Calculated properties

[r²SCAN+rVV10] La2ThO3I3 (space group C2/m): crystallographic density D_x = 6.76 g/cm^3, E_compound − E_competing phases = 78 meV atom⁻¹, atomization energy per atom = 6.01 eV atom⁻¹, DOS at E_F = 0.59 per eV per atom
[PBE] Cs2MgPb4 (space group Cmc21): crystallographic density D_x = 5.41 g/cm^3, E_compound − E_competing phases = 26 meV atom⁻¹, atomization energy per atom = 2.27 eV atom⁻¹
[derived from the RPA on formation and cohesion (on PBEsol's orbitals)] NaCaBN2 (space group Cmcm): random-phase approximation (RPA) formation energy E_f normalized per N atom = -2.49 eV
[r2SCAN] Ca4Ni5Si10 (space group Immm): crystallographic density D_x = 4.01 g/cm^3, E_compound − E_competing phases = 1 meV atom⁻¹, atomization energy per atom = 4.70 eV atom⁻¹, DOS at E_F = 0.33 per eV per atom
[r²SCAN+rVV10] CsMgBi (space group P4/nmm): cell volume per atom = 37.5 Å^3/atom
[r2SCAN] boron trisulfide (space group Cc): enthalpy of formation = -0.42 eV atom⁻¹; vs experiment: B2S3 (phase not stated): formation enthalpy = -240.6 kJ/mol (298 K)
[r2SCAN] Cu2SiTe3 (space group Cc): enthalpy of formation = -0.11 eV atom⁻¹
[r²SCAN+D4] bismuth(III) iodide (space group Pnma): crystal lattice energy = 104.2 kJ mol⁻¹
[r2SCAN] Sr2RhTaO6 (space group I4/m): calculated band gap = 1.56 eV
[PBE] Pb6Ge4Te5S5 (space group Cm): enthalpy of formation = -0.34 eV atom⁻¹
[r2SCAN] K2NaVOF5 (space group I4mm): cell volume per atom = 14.0 Å^3/atom
[r2SCAN] ThMnCoSi2 (space group I4/mmm): enthalpy of formation = -0.65 eV atom⁻¹